DFT results

a-InGaZnO4 (cooling rate 270 K/ps), O atom (bonded to 1 In, 1 Ga and 2 Zn; 3.59 Å from the defect) at an O vacancy (charge +2; the missing O was bonded to 1 In and 2 Ga; nearest metals Ga at 2.1 Å, In at 2.2 Å, Ga at 2.4 Å, Zn at 3.0 Å and Ga at 3.0 Å)
functional: HSE06 on r²SCAN geometries
remark: such values missed their lab check; a learned potential made the glass; includes a lasting rearrangement of the glass
electric quadrupole coupling constant C_Q of the O-17 nucleus: -2.89 MHz